DFT results

As8In8OS31 (P1) by HSEsol → mean atomic volume 25.3 Å^3/atom
BiPb15Se16 (Im-3m) by r2SCAN+rVV10 → mean atomic volume 28.9 Å^3/atom
Be2PtTa2 (P4/mbm) by r2SCAN → mean atomic volume 13.2 Å^3/atom
AlCa2Rh2 (Immm) by r2SCAN → mean atomic volume 20.4 Å^3/atom
Bi24VSb7Te48 (P1) by r2SCAN+rVV10 → mean atomic volume 35.5 Å^3/atom
Cu2HgSSe3Si (Cm) by r2SCAN+rVV10 → mean atomic volume 21.3 Å^3/atom
Ga4HgP4Se (R3m) by HSE06+D3 → mean atomic volume 21.1 Å^3/atom
BNiV (Pnma) by r2SCAN → mean atomic volume 9.4 Å^3/atom
Tm3Pd2Hg3 (P-62m) by r2SCAN → mean atomic volume 21.7 Å^3/atom
Hg2MgTe3 (P3m1) by r2SCAN+rVV10 → mean atomic volume 34.3 Å^3/atom
BaZn3Sn (I4mm) by r2SCAN → mean atomic volume 23.7 Å^3/atom
AlMoZr (Amm2) by r2SCAN → mean atomic volume 17.9 Å^3/atom
Ac3O6Tl (Cmc21) by r2SCAN → mean atomic volume 18.4 Å^3/atom
ordered Mg0.5Zn0.5Te (P-4m2) by r2SCAN+rVV10 → mean atomic volume 30.7 Å^3/atom
As23Ir8N (Pm) by HSE06 → mean atomic volume 18.6 Å^3/atom
D022 niobium trialuminide by r2SCAN → mean atomic volume 15.8 Å^3/atom